Simulation summary

| Formula | Space group | Theory | Bulk modulus [GPa] |
|---|---|---|---|
| Mg3Zn3S2Te2Se2 | No. 8 | DFT-PBEsol | 52 |